BrPW (space group P-6m2, hexagonal) by DFT-LDA (remark: doubtful: it includes the strain energy of another functional's geometry) -> formation energy 0.0 eV per atom
KNbNCl (space group P-6m2) by DFT (PBEsol) -> formation energy -0.6 eV per atom